{"compound": "amorphous InGaZnO4 cooled from the melt at 3 K/ps", "system": "O atom (of a hydroxyl; neighbours Zn at 2.07 Å (which has 4 O), In at 2.22 Å (6 O), In at 2.29 Å (6 O); H at 0.975 Å; 0.97 Å from the defect) at interstitial H (charge -1; as a hydroxyl; nearest metals Zn at 2.3 Å, Zn at 2.5 Å, In at 2.6 Å, In at 2.6 Å and Ga at 3.0 Å)", "method": "r2SCAN ΔSCF", "remark": "a learned potential made the glass; it may ionize in a larger cell; metals trap two of the electrons, and in HSE06 such forms are almost never as stable as charge +1; without the cell's charged background, about 0.2 eV higher per unit of positive charge", "O 1s core-level shift (CLS) from the mean O binding energy in the pristine film [eV]": 1.93}